DFT results

TiVO4 [Cmmm], neutral V vacancy, 24-atom cell
functional: DFT (PBEsol)
avg. 1NN radial relaxation around the defect (+ outward, − inward): 0.153 Å
maximum atomic displacement in the host lattice: 0.225 Å

WMo3S6Se2 [P3m1], neutral Mo vacancy (site 3 of 3), 36-atom cell
functional: PBE+D3(BJ)
avg. 1NN radial relaxation around the defect (+ outward, − inward): -0.028 Å
maximum atomic displacement in the host lattice: 0.149 Å

cubic AgSe [F-43m], neutral vacancy on the selenium sublattice, 32-atom cell
functional: DFT (PBE)
avg. 1NN radial relaxation around the defect (+ outward, − inward): 0.638 Å
maximum atomic displacement in the host lattice: 0.638 Å

rhombohedral Sc2InGaO6 [R3], neutral vacancy on the scandium sublattice (site 2 of 2), 40-atom cell
functional: r2SCAN meta-GGA
avg. 1NN radial relaxation around the defect (+ outward, − inward): 0.194 Å
maximum atomic displacement in the host lattice: 0.369 Å

orthorhombic InGaPAs [Pmm2], neutral antisite arsenic on the phosphorus sublattice, 32-atom cell
functional: r2SCAN meta-GGA
avg. 1NN radial relaxation around the defect (+ outward, − inward): 0.063 Å
maximum atomic displacement in the host lattice: 0.067 Å

cubic Ge5As3 [Pm-3m], neutral vacancy on the germanium sublattice (next to 6 Ge), 32-atom cell
functional: DFT (PBE)
avg. 1NN radial relaxation around the defect (+ outward, − inward): 0.151 Å
maximum atomic displacement in the host lattice: 0.151 Å

tetragonal WIrO6 [P4/mmm], neutral vacancy on the oxygen sublattice (next to 2 Ir), 32-atom cell
functional: DFT (PBE)
avg. 1NN radial relaxation around the defect (+ outward, − inward): 0.126 Å
maximum atomic displacement in the host lattice: 0.126 Å

monoclinic Sn3Ge7 [Cm], neutral antisite germanium on the tin sublattice (site 1 of 3), 30-atom cell
functional: DFT (PBEsol)
avg. 1NN radial relaxation around the defect (+ outward, − inward): -0.139 Å
maximum atomic displacement in the host lattice: 0.182 Å

tetragonal Sc3InAl2Sb6 [P4mm], neutral antisite aluminum on the indium sublattice, 48-atom cell
functional: DFT (PBE)
avg. 1NN radial relaxation around the defect (+ outward, − inward): -0.148 Å
maximum atomic displacement in the host lattice: 0.167 Å

rhombohedral CdZnSeTe [R3m], neutral vacancy on the cadmium sublattice, 28-atom cell
functional: DFT (PBE)
avg. 1NN radial relaxation around the defect (+ outward, − inward): -0.174 Å
maximum atomic displacement in the host lattice: 0.189 Å

monoclinic Sc6InN7 [C2/m], neutral vacancy on the nitrogen sublattice (site 4 of 4), 42-atom cell
functional: DFT (PBEsol)
avg. 1NN radial relaxation around the defect (+ outward, − inward): 0.090 Å
maximum atomic displacement in the host lattice: 0.091 Å

orthorhombic Cs3RbCl4 [Cmmm], neutral antisite rubidium on the cesium sublattice (site 2 of 2), 32-atom cell
functional: DFT (PBE)
avg. 1NN radial relaxation around the defect (+ outward, − inward): -0.052 Å
maximum atomic displacement in the host lattice: 0.054 Å

trigonal Ga2TeSe [P3m1], neutral vacancy on the gallium sublattice (site 5 of 8), 48-atom cell
functional: PBE+D3(BJ)
avg. 1NN radial relaxation around the defect (+ outward, − inward): -0.666 Å
maximum atomic displacement in the host lattice: 2.176 Å

α-silver gallate [R-3m], neutral antisite gallium on the silver sublattice, 28-atom cell
functional: DFT (PBEsol)
avg. 1NN radial relaxation around the defect (+ outward, − inward): 0.043 Å
maximum atomic displacement in the host lattice: 0.043 Å

AlSb [F-43m], neutral Sb-on-Al antisite, 32-atom cell
functional: DFT (PBE)
avg. 1NN radial relaxation around the defect (+ outward, − inward): 0.267 Å
maximum atomic displacement in the host lattice: 0.267 Å

LiCoF4 [P21/c], neutral Li vacancy, 36-atom cell
functional: DFT (PBE)
remark: not the ground state
avg. 1NN radial relaxation around the defect (+ outward, − inward): 0.136 Å
maximum atomic displacement in the host lattice: 0.211 Å

rhombohedral Ti2N2ClBr [R3m], neutral antisite nitrogen on the chlorine sublattice, 24-atom cell
functional: PBE+D3(BJ)
avg. 1NN radial relaxation around the defect (+ outward, − inward): 0.038 Å
maximum atomic displacement in the host lattice: 0.261 Å

hexagonal WMoSe2Te2 [P-6m2], neutral vacancy on the selenium sublattice, 24-atom cell
functional: rev-vdW-DF2
avg. 1NN radial relaxation around the defect (+ outward, − inward): -0.068 Å
maximum atomic displacement in the host lattice: 0.079 Å

tetragonal PdNiGe [P4/nmm], neutral vacancy on the palladium sublattice, 24-atom cell
functional: DFT (PBE)
avg. 1NN radial relaxation around the defect (+ outward, − inward): -0.017 Å
maximum atomic displacement in the host lattice: 0.091 Å

monoclinic Pt4SiGe3 [Pm], neutral vacancy on the platinum sublattice (site 3 of 4), 32-atom cell
functional: DFT (PBEsol)
avg. 1NN radial relaxation around the defect (+ outward, − inward): -0.088 Å
maximum atomic displacement in the host lattice: 0.231 Å

trigonal Mg2Zn4Se3Te3 [P3m1], neutral vacancy on the magnesium sublattice (next to 3 Se and 1 Te), 36-atom cell
functional: DFT (PBEsol)
avg. 1NN radial relaxation around the defect (+ outward, − inward): -0.195 Å
maximum atomic displacement in the host lattice: 0.272 Å

SrAl2Si2 [P-3m1], neutral Al-on-Si antisite, 30-atom cell
functional: DFT (PBEsol)
avg. 1NN radial relaxation around the defect (+ outward, − inward): 0.035 Å
maximum atomic displacement in the host lattice: 0.057 Å

hexagonal Ti5Nb [P6/mmm], neutral antisite titanium on the niobium sublattice, 36-atom cell
functional: r2SCAN meta-GGA
avg. 1NN radial relaxation around the defect (+ outward, − inward): 0.002 Å
maximum atomic displacement in the host lattice: 0.013 Å

triclinic Ge5Si7 [P1], neutral vacancy on the germanium sublattice (site 4 of 5), 24-atom cell
functional: DFT (PBEsol)
avg. 1NN radial relaxation around the defect (+ outward, − inward): -0.171 Å
maximum atomic displacement in the host lattice: 0.397 Å

triclinic Zn4Si3GeN8 [P1], neutral vacancy on the silicon sublattice (site 2 of 3), 32-atom cell
functional: r2SCAN meta-GGA
avg. 1NN radial relaxation around the defect (+ outward, − inward): 0.299 Å
maximum atomic displacement in the host lattice: 0.334 Å

monoclinic In4AlAs5 [Cm], neutral vacancy on the arsenic sublattice (site 4 of 5), 30-atom cell
functional: DFT (PBE)
avg. 1NN radial relaxation around the defect (+ outward, − inward): -0.045 Å
maximum atomic displacement in the host lattice: 0.866 Å

cubic Be4CuCd [F-43m], neutral vacancy on the copper sublattice, 24-atom cell
functional: DFT (PBE)
avg. 1NN radial relaxation around the defect (+ outward, − inward): -0.001 Å
maximum atomic displacement in the host lattice: 0.122 Å

monoclinic CdZn3S3Se [Cm], neutral vacancy on the sulfur sublattice (site 3 of 3), under +1.6% of biaxial strain in the (001) plane (on the ordered crystal's own axes), 32-atom cell
functional: DFT (PBE)
avg. 1NN radial relaxation around the defect (+ outward, − inward): -0.093 Å
maximum atomic displacement in the host lattice: 1.080 Å

trigonal Ba3ZrSn2O9 [P-3m1], neutral vacancy on the tin sublattice, 45-atom cell
functional: DFT (PBEsol)
avg. 1NN radial relaxation around the defect (+ outward, − inward): 0.118 Å
maximum atomic displacement in the host lattice: 0.222 Å

K2PtCl6-type Rb2WCl6, neutral vacancy on the rubidium sublattice, 36-atom cell
functional: r2SCAN meta-GGA
avg. 1NN radial relaxation around the defect (+ outward, − inward): 0.011 Å
maximum atomic displacement in the host lattice: 0.044 Å

triclinic Ge3Si [P-1], neutral vacancy on the germanium sublattice (site 2 of 3), 32-atom cell
functional: DFT (PBEsol)
avg. 1NN radial relaxation around the defect (+ outward, − inward): -0.379 Å
maximum atomic displacement in the host lattice: 0.446 Å

orthorhombic ZrTaIr2Si2 [Pmn21], neutral vacancy on the iridium sublattice (site 2 of 2), 24-atom cell
functional: r2SCAN meta-GGA
avg. 1NN radial relaxation around the defect (+ outward, − inward): -0.097 Å
maximum atomic displacement in the host lattice: 0.154 Å